Simulation summary

DFT-r2SCAN gives orthorhombic Fe2BiSbO8 (No. 71) a net magnetic moment μ of 0.00 Bohr magnetons per atom.
DFT-PBEsol gives tetragonal Ba2MoZnN (No. 123) a mass density of 5.894 g/cm^3, an average nearest-neighbour interatomic distance of 2.613 Å, a unit cell dimension a of 5.675 Å, a c-axis lattice parameter of 3.936 Å and an average Mo-site bond length (2 nearest neighbors) of 1.968 Å.